Crystal & Case & Theory & Result \\
\hline
ZrO₂ in the antipolar Pbca structure, dual-substituted on the cation sublattice with 6.25% La and 3.12% W & 0 GPa, Zr₂₉La₂WO₆₄ quasirandom supercell, single configuration & r2SCAN+rVV10 & mean Bader charge of La 2.15 e; mean Bader charge of Zr 2.69 e; mean Bader charge of W 3.14 e; mean Bader charge of O -1.33 e \\
polar orthorhombic (Pca21) HfO2 with La on 6.25% of the cation sites and compensating vacancies on 1.56% of the O sites & clamped to the polar phase's (001) plane at 0% biaxial strain, in its own lowest orientation, one quasi-random Hf30La2O63 cell & r2SCAN+rVV10 & mean Bader charge of La 2.14 e; mean Bader charge of Hf 2.73 e; mean Bader charge of O -1.36 e \\